DFT-HSE06 run on zinc-blende InP (F-43m), In on P's site, charge +3, spin 1/2, about Cs symmetry, nucleus: P with 4 In at 2.54 to 2.56 Å, 7.39 Å from the atom with the most spin, mean of 2 alike (remark: this charge is never the stable one) finished: spin density integrated over the atom's Voronoi cell = 0.016 electrons, s contribution to the site's PAW-sphere spin magnetisation = 0.001 electrons, p-orbital spin population in the atom's PAW sphere = 0.009 electrons
PBEsol on HSE06 geometries run on monoclinic HfO2 (P21/c), Pd on Hf's site, charge -3, spin 1/2, about C1 symmetry, nucleus: Hf with 7 O at 2.05 to 2.32 Å, 2.91 Å from the atom with the most spin finished: spin density integrated over the atom's Voronoi cell = -0.002 electrons
DD-PBE0 on HSE06 geometries run on ordered Hf0.5Zr0.5O2 (Pc), Y_Hf, polar orthorhombic phase, Hf and Zr in alternate (001) planes, charge +1, spin 1, about C1 symmetry, nucleus: Hf with 7 O at 2.01 to 2.20 Å, 2.2 Å from the atom with the most spin (remark: a lower, rearranged state exists; the defect's images may have set the spin's place) finished: spin density integrated over the atom's Voronoi cell = -0.022 electrons
DFT-HSE06 run on Si, (Pt_Si + Na_i) complex, charge 0, spin 1/2, about C1 symmetry, nucleus: Si with 1 Pt at 2.33 Å and 3 Si at 2.33 to 2.38 Å, 2.33 Å from the atom with the most spin (remark: the ground state is unsure) finished: spin density integrated over the atom's Voronoi cell = 0.150 electrons, s contribution to the site's PAW-sphere spin magnetisation = 0.008 electrons, p-orbital spin population in the atom's PAW sphere = 0.052 electrons, atomic d spin population ρd (PAW sphere) = 0.002 electrons
PBEsol on HSE06 geometries run on 4H-SiC (P63mc), vanadium (V, which isn't a vacancy) on Si's site next to interstitial F, 4H polytype, charge +1, spin 1/2, on the quasi-cubic site of Si, about C1 symmetry, nucleus: V with 1 F at 1.85 Å, 4 C at 1.91 to 2.14 Å and 3 Si at 2.52 to 2.57 Å, part of the defect and with the most spin finished: spin density integrated over the atom's Voronoi cell = 0.800 electrons
r²SCAN on HSE06 geometries run on baddeleyite (ZrO2), (Al_Zr + Ta_Zr) complex, charge -1, spin 1/2, about C1 symmetry, nucleus: Ta with 7 O at 2.02 to 2.23 Å, part of the defect and with the most spin finished: spin density integrated over the atom's Voronoi cell = 0.542 electrons
r²SCAN on HSE06 geometries run on HfSiO4 (I41/amd), Fe on Hf's site, charge 0, spin 3, about C1 symmetry, nucleus: Fe with 6 O at 1.99 to 2.14 Å, part of the defect and with the most spin (remark: the ground state is unsure) finished: spin density integrated over the atom's Voronoi cell = 4.252 electrons
r²SCAN on HSE06 geometries run on A-type La2O3, Ti_La, charge +2, spin 1/2, about Cs symmetry, nucleus: Ti with 4 O at 1.82 to 1.84 Å, part of the defect, 3.32 Å from the atom with the most spin finished: spin density integrated over the atom's Voronoi cell = -0.008 electrons
r²SCAN on HSE06 geometries run on GaAs, W_i, charge +1, spin 1/2, about C3v symmetry, nucleus: Ga with 4 As at 2.37 to 2.48 Å and 1 W at 2.74 Å, 2.74 Å from the atom with the most spin finished: spin density integrated over the atom's Voronoi cell = 0.015 electrons
DD-PBE0 on HSE06 geometries run on GaN, (Li_Ga + Sc_Ga) complex, charge -1, spin 1/2, about C1 symmetry, nucleus: Sc with 4 N at 1.99 to 2.11 Å, part of the defect, 4.65 Å from the atom with the most spin finished: spin density integrated over the atom's Voronoi cell = 0.002 electrons
r²SCAN on HSE06 geometries run on C (Fd-3m), As on C's site next to interstitial C, charge +2, spin 1/2, about Cs symmetry, nucleus: C with 4 C at 1.52 to 1.55 Å, 2.29 Å from the atom with the most spin, mean of 2 alike finished: spin density integrated over the atom's Voronoi cell = 0.038 electrons
DD-PBE0 on HSE06 geometries run on diamond-cubic Ge (Fd-3m), Bi on Ge's site next to C on Ge's site, at the measured lattice, charge 0, spin 1/2, about C3v symmetry, nucleus: Ge with 4 Ge at 2.43 to 2.45 Å, 6.61 Å from the atom with the most spin, mean of 3 alike finished: spin density integrated over the atom's Voronoi cell = 0.016 electrons
PBEsol on HSE06 geometries run on beta-Si3N4 (P63/m), Hg_Si, charge 0, spin 1, about Cs symmetry, nucleus: Hg with 4 N at 2.04 to 2.16 Å, part of the defect, 2.16 Å from the atom with the most spin finished: spin density integrated over the atom's Voronoi cell = 0.133 electrons
DD-PBE0 on HSE06 geometries run on rutile SnO2, (Sb_Sn + Zn_Sn) complex, charge +1, spin 1, about C1 symmetry, nucleus: Sn with 6 O at 2.02 to 2.17 Å, 4.92 Å from the atom with the most spin finished: spin density integrated over the atom's Voronoi cell = -0.007 electrons
DD-PBE0 on HSE06 geometries run on α-Al2O3 (R-3c), Hf on Al's site next to Hf on Al's site, charge +1, spin 1/2, about D3 symmetry, nucleus: Hf with 6 O at 2.01 to 2.15 Å, part of the defect and with the most spin, mean of 2 alike finished: spin density integrated over the atom's Voronoi cell = 0.339 electrons